Relaxed structures from a DFT study of CH4 adsorbed on Si-terminated PtSi(011) (axes b < a < c) precovered with 3.8 CH3 per nm²

They can include metastable forms and reference structures, such as a clean host or a free molecule. Learned potentials proposed many of the starting structures, and made any amorphous part.

A slab (C7H22Pt48Si48), relaxed in rev-vdW-DF2 with the first 48 atoms held:
125
Lattice="13.2958 0 0 -5.9615 11.8844 0 0 0 25" pbc="T T F"
Si 6.135 1.099 6
Si 12.101 1.52 6
Si 1.321 4.07 6
Si 7.286 4.491 6
Si -3.494 7.041 6
Si 2.472 7.462 6
Si 4.988 10.012 6
Si -2.342 10.433 6
Pt 3.877 0.831 6.859
Pt 8.06 2.352 6.859
Pt -0.938 3.802 6.859
Pt 3.245 5.323 6.859
Pt 7.544 6.773 6.859
Pt -1.569 8.294 6.859
Pt 2.729 9.744 6.859
Pt 6.912 11.265 6.859
Pt 10.164 0.376 7.21
Pt 1.167 1.826 7.21
Pt 5.35 3.347 7.21
Pt 9.648 4.797 7.21
Pt 0.535 6.318 7.21
Pt 4.834 7.768 7.21
Pt -4.279 9.289 7.21
Pt 0.019 10.739 7.21
Si 7.906 0.108 8.069
Si 10.422 2.658 8.069
Si 3.091 3.079 8.069
Si 5.607 5.629 8.069
Si -1.723 6.051 8.069
Si 0.793 8.601 8.069
Si 6.758 9.022 8.069
Si -4.021 11.572 8.069
Si 4.608 0.151 9.099
Si 7.124 2.701 9.099
Si -0.206 3.122 9.099
Si 2.31 5.672 9.099
Si 8.275 6.093 9.099
Si -2.505 8.643 9.099
Si 3.461 9.065 9.099
Si 5.977 11.615 9.099
Pt 0.567 0.984 9.958
Pt 4.866 2.433 9.958
Pt 9.049 3.955 9.958
Pt 0.051 5.405 9.958
Pt 4.234 6.926 9.958
Pt 8.533 8.376 9.958
Pt -0.58 9.897 9.958
Pt 3.719 11.347 9.958
Pt 6.94 0.476 10.271
Pt 11.178 1.959 10.27
Pt 2.134 3.438 10.255
Pt 6.37 4.93 10.267
Pt -2.693 6.418 10.265
Pt 1.545 7.906 10.255
Pt 5.795 9.387 10.271
Pt -3.26 10.87 10.265
Si 2.854 1.294 11.108
Si 8.937 1.644 11.081
Si -1.969 4.274 11.078
Si 4.136 4.595 11.089
Si 6.521 7.24 11.083
Si -0.698 7.591 11.113
Si 1.681 10.213 11.094
Si 7.794 10.558 11.085
Si -0.462 1.19 12.291
Si 5.509 1.632 12.291
Si 8.039 4.167 12.3
Si 0.677 4.598 12.282
Si 3.241 7.134 12.291
Si 9.191 7.572 12.305
Si -1.586 10.125 12.295
Si 4.368 10.533 12.3
Pt 1.511 2.402 13.011
Pt 0.892 6.895 13.02
Pt 10.498 0.957 13.068
Pt 5.702 3.935 13.096
Pt 3.001 4.833 13.148
Pt 10.021 5.371 13.067
Pt 5.214 8.333 13.069
Pt -3.932 9.882 13.054
Pt 0.39 11.319 13.089
Pt 3.572 0.413 13.205
Pt 7.819 1.883 13.159
Pt -1.27 3.377 13.161
Pt 7.237 6.347 13.164
Pt -1.802 7.84 13.214
Pt 2.409 9.306 13.153
Pt 6.68 10.789 13.171
Si 1.297 0.162 14.126
Si 3.787 2.692 14.135
Si 9.763 3.118 14.139
Si -1.017 5.686 14.126
Si 4.959 6.089 14.128
Si 7.474 8.643 14.136
Si 0.133 9.066 14.147
Si 2.651 11.617 14.13
C 0.966 0.418 15.965
C 9.39 3.337 15.981
C -0.625 5.491 15.961
C 4.523 6.253 15.956
C 7.856 8.396 15.972
H 3.87 10.621 16.046
C 3.004 11.293 15.956
H -0.065 0.77 16.121
H 8.874 4.296 16.139
H 0.165 4.738 16.103
H 3.525 6.705 16.06
H 8.946 8.367 16.118
H 7.429 7.452 16.341
H 1.667 1.169 16.358
H 6.257 2.006 16.368
H 8.745 2.53 16.355
H 4.514 5.258 16.426
H -0.279 6.455 16.363
H 2.131 10.817 16.427
H 9.193 0.348 16.481
H 5.548 0.377 16.515
H -1.524 5.178 16.512
H 5.252 6.894 16.474
H -4.851 11.359 16.513
H 10.33 3.338 16.553
H 7.438 9.229 16.557
C 5.847 1.272 17.074
H 4.97 1.7 17.577
H 6.605 1.009 17.823

A slab (C7H22Pt48Si48), relaxed in rev-vdW-DF2 with the first 48 atoms held:
125
Lattice="13.2958 0 0 -5.9615 11.8844 0 0 0 25" pbc="T T F"
Si 6.135 1.099 6
Si 12.101 1.52 6
Si 1.321 4.07 6
Si 7.286 4.491 6
Si -3.494 7.041 6
Si 2.472 7.462 6
Si 4.988 10.012 6
Si -2.342 10.433 6
Pt 3.877 0.831 6.859
Pt 8.06 2.352 6.859
Pt -0.938 3.802 6.859
Pt 3.245 5.323 6.859
Pt 7.544 6.773 6.859
Pt -1.569 8.294 6.859
Pt 2.729 9.744 6.859
Pt 6.912 11.265 6.859
Pt 10.164 0.376 7.21
Pt 1.167 1.826 7.21
Pt 5.35 3.347 7.21
Pt 9.648 4.797 7.21
Pt 0.535 6.318 7.21
Pt 4.834 7.768 7.21
Pt -4.279 9.289 7.21
Pt 0.019 10.739 7.21
Si 7.906 0.108 8.069
Si 10.422 2.658 8.069
Si 3.091 3.079 8.069
Si 5.607 5.629 8.069
Si -1.723 6.051 8.069
Si 0.793 8.601 8.069
Si 6.758 9.022 8.069
Si -4.021 11.572 8.069
Si 4.608 0.151 9.099
Si 7.124 2.701 9.099
Si -0.206 3.122 9.099
Si 2.31 5.672 9.099
Si 8.275 6.093 9.099
Si -2.505 8.643 9.099
Si 3.461 9.065 9.099
Si 5.977 11.615 9.099
Pt 0.567 0.984 9.958
Pt 4.866 2.433 9.958
Pt 9.049 3.955 9.958
Pt 0.051 5.405 9.958
Pt 4.234 6.926 9.958
Pt 8.533 8.376 9.958
Pt -0.58 9.897 9.958
Pt 3.719 11.347 9.958
Pt 6.947 0.471 10.256
Pt 11.172 1.962 10.258
Pt 2.124 3.446 10.264
Pt 6.368 4.931 10.266
Pt -2.689 6.419 10.27
Pt 1.554 7.898 10.271
Pt 5.792 9.386 10.266
Pt -3.262 10.87 10.264
Si 2.849 1.3 11.076
Si 8.939 1.634 11.124
Si -1.987 4.269 11.095
Si 4.122 4.618 11.082
Si 6.52 7.241 11.076
Si -0.688 7.585 11.085
Si 1.705 10.211 11.114
Si 7.793 10.555 11.071
Si -0.427 1.182 12.295
Si 5.505 1.638 12.302
Si 8.041 4.162 12.289
Si 0.694 4.598 12.294
Si 3.211 7.148 12.308
Si 9.18 7.555 12.3
Si -1.598 10.107 12.285
Si 4.366 10.529 12.278
Pt 10.538 0.95 13.03
Pt 5.205 8.326 13.046
Pt 0.376 11.324 13.021
Pt 1.537 2.393 13.062
Pt 5.682 3.942 13.051
Pt 10.017 5.366 13.096
Pt 0.871 6.905 13.077
Pt -3.937 9.863 13.058
Pt 6.681 10.769 13.149
Pt 3.548 0.401 13.154
Pt 7.812 1.879 13.205
Pt -1.254 3.364 13.156
Pt 3.001 4.851 13.162
Pt 7.226 6.34 13.151
Pt -1.804 7.823 13.172
Pt 2.422 9.325 13.211
Si 1.287 0.138 14.13
Si 3.796 2.702 14.127
Si -1.021 5.671 14.133
Si 4.954 6.097 14.133
Si 7.472 8.63 14.131
Si 0.144 9.079 14.128
Si 9.766 3.104 14.156
Si 2.651 11.611 14.15
C 0.922 0.333 15.979
C 4.181 2.443 15.956
C -0.705 5.359 15.967
C 4.593 6.297 15.982
C 7.854 8.37 15.961
C -0.197 9.365 15.961
H 5.173 1.978 16.057
H 0.235 4.802 16.096
H 8.814 7.841 16.054
H -1.224 9.735 16.101
H 5.093 10.098 16.125
H 13.175 0.066 16.201
H 3.552 6.021 16.204
H 1.085 1.377 16.285
H 4.745 7.342 16.287
H 0.509 10.115 16.348
H 3.433 1.788 16.425
H -1.531 4.768 16.389
H 7.071 7.769 16.445
H 4.189 3.41 16.482
H -0.631 6.311 16.513
H -0.072 8.432 16.53
H 7.928 9.339 16.476
H 5.268 5.648 16.562
H -4.369 11.564 16.56
C 4.745 10.308 17.145
H 3.778 9.815 17.304
H 4.622 11.392 17.267
H 5.475 9.935 17.875

A slab (C7H22Pt48Si48), relaxed in rev-vdW-DF2 with the first 48 atoms held:
125
Lattice="13.2958 0 0 -5.9615 11.8844 0 0 0 25" pbc="T T F"
Si 6.135 1.099 6
Si 12.101 1.52 6
Si 1.321 4.07 6
Si 7.286 4.491 6
Si -3.494 7.041 6
Si 2.472 7.462 6
Si 4.988 10.012 6
Si -2.342 10.433 6
Pt 3.877 0.831 6.859
Pt 8.06 2.352 6.859
Pt -0.938 3.802 6.859
Pt 3.245 5.323 6.859
Pt 7.544 6.773 6.859
Pt -1.569 8.294 6.859
Pt 2.729 9.744 6.859
Pt 6.912 11.265 6.859
Pt 10.164 0.376 7.21
Pt 1.167 1.826 7.21
Pt 5.35 3.347 7.21
Pt 9.648 4.797 7.21
Pt 0.535 6.318 7.21
Pt 4.834 7.768 7.21
Pt -4.279 9.289 7.21
Pt 0.019 10.739 7.21
Si 7.906 0.108 8.069
Si 10.422 2.658 8.069
Si 3.091 3.079 8.069
Si 5.607 5.629 8.069
Si -1.723 6.051 8.069
Si 0.793 8.601 8.069
Si 6.758 9.022 8.069
Si -4.021 11.572 8.069
Si 4.608 0.151 9.099
Si 7.124 2.701 9.099
Si -0.206 3.122 9.099
Si 2.31 5.672 9.099
Si 8.275 6.093 9.099
Si -2.505 8.643 9.099
Si 3.461 9.065 9.099
Si 5.977 11.615 9.099
Pt 0.567 0.984 9.958
Pt 4.866 2.433 9.958
Pt 9.049 3.955 9.958
Pt 0.051 5.405 9.958
Pt 4.234 6.926 9.958
Pt 8.533 8.376 9.958
Pt -0.58 9.897 9.958
Pt 3.719 11.347 9.958
Pt 6.939 0.477 10.267
Pt 11.181 1.961 10.271
Pt 2.127 3.443 10.271
Pt 6.371 4.927 10.265
Pt -2.691 6.416 10.265
Pt 1.543 7.905 10.254
Pt 5.8 9.383 10.256
Pt -3.261 10.872 10.269
Si 2.85 1.297 11.078
Si 8.936 1.647 11.084
Si -1.965 4.273 11.086
Si 4.13 4.614 11.078
Si 6.524 7.236 11.112
Si -0.696 7.588 11.109
Si 1.677 10.214 11.09
Si 7.801 10.54 11.094
Si -0.452 1.2 12.3
Si 5.511 1.626 12.299
Si 8.037 4.182 12.305
Si 0.697 4.577 12.291
Si 3.23 7.124 12.282
Si 9.189 7.575 12.295
Si -1.582 10.111 12.291
Si 4.348 10.554 12.292
Pt 0.894 6.885 13.011
Pt 5.187 8.348 13.019
Pt 10.498 0.97 13.072
Pt 1.537 2.382 13.068
Pt 5.697 3.936 13.066
Pt 10.025 5.372 13.057
Pt 2.397 9.306 13.149
Pt -3.925 9.878 13.085
Pt 0.388 11.318 13.098
Pt 3.566 0.404 13.154
Pt 7.818 1.887 13.166
Pt -1.259 3.38 13.173
Pt 3.014 4.835 13.16
Pt 7.239 6.359 13.214
Pt -1.804 7.834 13.205
Pt 6.663 10.786 13.156
Si 1.292 0.147 14.13
Si 3.8 2.699 14.136
Si 9.762 3.13 14.138
Si -1.007 5.688 14.126
Si 4.962 6.096 14.126
Si 7.464 8.642 14.131
Si 2.646 11.617 14.129
Si 0.131 9.053 14.151
C 0.906 0.294 15.97
C 4.139 2.464 15.985
C 9.348 3.368 15.968
C -0.605 5.499 15.96
C 4.59 6.359 15.956
H 3.849 10.599 16.046
C 2.998 11.291 15.953
H -0.037 0.842 16.115
H 8.719 4.264 16.085
H 0.197 4.758 16.093
H 3.611 6.847 16.072
H 4.273 1.399 16.226
H 5.056 3.001 16.268
H 8.798 2.503 16.364
H -0.271 6.468 16.36
H 9.483 6.902 16.418
H 5.366 7.002 16.398
H 2.115 10.834 16.425
H -5.152 11.174 16.41
H 9.211 0.34 16.477
H 1.714 0.835 16.485
H -1.494 5.173 16.519
H 4.573 5.397 16.49
H -2.963 8.468 16.489
H 3.294 2.861 16.569
H 10.271 3.501 16.552
C -3.493 7.713 17.085
H 8.922 8.166 17.556
H -2.825 7.318 17.86

A slab (C7H22Pt48Si48), relaxed in rev-vdW-DF2 with the first 48 atoms held:
125
Lattice="13.2958 0 0 -5.9615 11.8844 0 0 0 25" pbc="T T F"
Si 6.135 1.099 6
Si 12.101 1.52 6
Si 1.321 4.07 6
Si 7.286 4.491 6
Si -3.494 7.041 6
Si 2.472 7.462 6
Si 4.988 10.012 6
Si -2.342 10.433 6
Pt 3.877 0.831 6.859
Pt 8.06 2.352 6.859
Pt -0.938 3.802 6.859
Pt 3.245 5.323 6.859
Pt 7.544 6.773 6.859
Pt -1.569 8.294 6.859
Pt 2.729 9.744 6.859
Pt 6.912 11.265 6.859
Pt 10.164 0.376 7.21
Pt 1.167 1.826 7.21
Pt 5.35 3.347 7.21
Pt 9.648 4.797 7.21
Pt 0.535 6.318 7.21
Pt 4.834 7.768 7.21
Pt -4.279 9.289 7.21
Pt 0.019 10.739 7.21
Si 7.906 0.108 8.069
Si 10.422 2.658 8.069
Si 3.091 3.079 8.069
Si 5.607 5.629 8.069
Si -1.723 6.051 8.069
Si 0.793 8.601 8.069
Si 6.758 9.022 8.069
Si -4.021 11.572 8.069
Si 4.608 0.151 9.099
Si 7.124 2.701 9.099
Si -0.206 3.122 9.099
Si 2.31 5.672 9.099
Si 8.275 6.093 9.099
Si -2.505 8.643 9.099
Si 3.461 9.065 9.099
Si 5.977 11.615 9.099
Pt 0.567 0.984 9.958
Pt 4.866 2.433 9.958
Pt 9.049 3.955 9.958
Pt 0.051 5.405 9.958
Pt 4.234 6.926 9.958
Pt 8.533 8.376 9.958
Pt -0.58 9.897 9.958
Pt 3.719 11.347 9.958
Pt 6.939 0.477 10.267
Pt 11.181 1.961 10.271
Pt 2.127 3.443 10.271
Pt 6.371 4.927 10.265
Pt -2.691 6.416 10.265
Pt 1.543 7.905 10.254
Pt 5.8 9.383 10.256
Pt -3.261 10.872 10.269
Si 2.85 1.298 11.078
Si 8.936 1.647 11.084
Si -1.965 4.273 11.086
Si 4.13 4.614 11.078
Si 6.524 7.236 11.112
Si -0.696 7.588 11.109
Si 1.677 10.214 11.09
Si 7.801 10.54 11.094
Si -0.452 1.2 12.3
Si 5.51 1.626 12.299
Si 8.037 4.182 12.305
Si 0.697 4.577 12.291
Si 3.23 7.124 12.282
Si 9.189 7.575 12.295
Si -1.581 10.111 12.291
Si 4.348 10.554 12.292
Pt 0.894 6.885 13.011
Pt 5.187 8.348 13.019
Pt 10.498 0.97 13.072
Pt 1.537 2.382 13.068
Pt 5.697 3.936 13.066
Pt 10.025 5.372 13.056
Pt 2.397 9.306 13.149
Pt -3.925 9.879 13.084
Pt 0.388 11.318 13.097
Pt 3.566 0.404 13.153
Pt 7.818 1.887 13.166
Pt -1.259 3.38 13.173
Pt 3.014 4.835 13.16
Pt 7.24 6.359 13.214
Pt -1.804 7.835 13.204
Pt 6.663 10.786 13.156
Si 1.292 0.147 14.13
Si 3.799 2.699 14.136
Si 9.762 3.13 14.138
Si -1.008 5.688 14.126
Si 4.962 6.096 14.126
Si 7.464 8.642 14.132
Si 2.646 11.618 14.129
Si 0.13 9.053 14.151
C 0.906 0.295 15.97
C 4.139 2.464 15.985
C 9.353 3.369 15.969
C -0.612 5.501 15.962
C 4.592 6.357 15.957
H 3.85 10.606 16.049
C 2.997 11.295 15.954
H -0.042 0.834 16.114
H 8.756 4.285 16.093
H 0.185 4.756 16.099
H 3.609 6.837 16.074
H 4.247 1.398 16.231
H 5.069 2.98 16.262
H 8.774 2.52 16.359
H -0.274 6.47 16.36
H 5.363 7.007 16.397
H 9.544 7.002 16.439
H 2.115 10.836 16.426
H -5.143 11.175 16.412
H 9.206 0.346 16.476
H 1.709 0.845 16.483
H -1.505 5.182 16.518
H 4.583 5.396 16.491
H -2.939 8.588 16.46
H 3.307 2.885 16.57
H 10.28 3.466 16.555
C -3.433 7.832 17.083
H 8.985 8.272 17.573
H -2.734 7.465 17.845

A slab (C7H22Pt48Si48), relaxed in rev-vdW-DF2 with the first 48 atoms held:
125
Lattice="13.2958 0 0 -5.9615 11.8844 0 0 0 25" pbc="T T F"
Si 6.135 1.099 6
Si 12.101 1.52 6
Si 1.321 4.07 6
Si 7.286 4.491 6
Si -3.494 7.041 6
Si 2.472 7.462 6
Si 4.988 10.012 6
Si -2.342 10.433 6
Pt 3.877 0.831 6.859
Pt 8.06 2.352 6.859
Pt -0.938 3.802 6.859
Pt 3.245 5.323 6.859
Pt 7.544 6.773 6.859
Pt -1.569 8.294 6.859
Pt 2.729 9.744 6.859
Pt 6.912 11.265 6.859
Pt 10.164 0.376 7.21
Pt 1.167 1.826 7.21
Pt 5.35 3.347 7.21
Pt 9.648 4.797 7.21
Pt 0.535 6.318 7.21
Pt 4.834 7.768 7.21
Pt -4.279 9.289 7.21
Pt 0.019 10.739 7.21
Si 7.906 0.108 8.069
Si 10.422 2.658 8.069
Si 3.091 3.079 8.069
Si 5.607 5.629 8.069
Si -1.723 6.051 8.069
Si 0.793 8.601 8.069
Si 6.758 9.022 8.069
Si -4.021 11.572 8.069
Si 4.608 0.151 9.099
Si 7.124 2.701 9.099
Si -0.206 3.122 9.099
Si 2.31 5.672 9.099
Si 8.275 6.093 9.099
Si -2.505 8.643 9.099
Si 3.461 9.065 9.099
Si 5.977 11.615 9.099
Pt 0.567 0.984 9.958
Pt 4.866 2.433 9.958
Pt 9.049 3.955 9.958
Pt 0.051 5.405 9.958
Pt 4.234 6.926 9.958
Pt 8.533 8.376 9.958
Pt -0.58 9.897 9.958
Pt 3.719 11.347 9.958
Pt 6.94 0.476 10.266
Pt 11.181 1.96 10.271
Pt 2.127 3.443 10.27
Pt 6.371 4.928 10.264
Pt -2.691 6.417 10.265
Pt 1.543 7.905 10.255
Pt 5.8 9.383 10.257
Pt -3.261 10.872 10.269
Si 2.85 1.297 11.077
Si 8.936 1.647 11.083
Si -1.965 4.273 11.085
Si 4.129 4.614 11.077
Si 6.524 7.237 11.113
Si -0.696 7.588 11.111
Si 1.679 10.213 11.09
Si 7.801 10.539 11.096
Si -0.452 1.198 12.3
Si 5.509 1.627 12.297
Si 8.037 4.183 12.304
Si 0.696 4.579 12.29
Si 3.23 7.126 12.283
Si 9.19 7.575 12.293
Si -1.583 10.11 12.29
Si 4.35 10.551 12.295
Pt 0.894 6.885 13.014
Pt 5.189 8.346 13.024
Pt 10.498 0.968 13.072
Pt 1.536 2.383 13.065
Pt 5.696 3.937 13.064
Pt 10.025 5.372 13.055
Pt -3.924 9.879 13.086
Pt 0.386 11.318 13.092
Pt 3.566 0.404 13.153
Pt 7.817 1.888 13.162
Pt -1.259 3.379 13.171
Pt 3.013 4.836 13.159
Pt 7.241 6.359 13.214
Pt -1.804 7.835 13.207
Pt 2.398 9.307 13.152
Pt 6.666 10.784 13.16
Si 1.292 0.15 14.13
Si 3.798 2.699 14.134
Si 9.762 3.128 14.136
Si -1.009 5.688 14.127
Si 4.962 6.094 14.126
Si 7.475 8.637 14.137
Si 0.13 9.055 14.149
Si 2.642 11.621 14.128
C 0.91 0.313 15.97
C 4.14 2.465 15.983
C 9.366 3.36 15.97
C -0.628 5.498 15.965
C 4.591 6.342 15.959
C 2.965 11.313 15.959
H -0.065 0.803 16.109
H 8.833 4.312 16.111
H 0.14 4.725 16.115
H 3.62 6.845 16.079
H 3.782 10.586 16.077
H 4.189 1.397 16.24
H 5.1 2.93 16.247
H 8.731 2.546 16.344
H -0.258 6.456 16.359
H 5.376 6.965 16.413
H 2.057 10.906 16.43
H -5.083 11.2 16.433
H 9.215 0.36 16.468
H 1.685 0.916 16.465
H -1.538 5.215 16.514
H 4.555 5.373 16.478
H 3.338 2.939 16.571
H 10.298 3.382 16.556
H 5.967 9.626 16.783
C 5.895 9.692 17.877
H 4.997 9.163 18.217
H 5.834 10.746 18.174
H 6.784 9.235 18.328
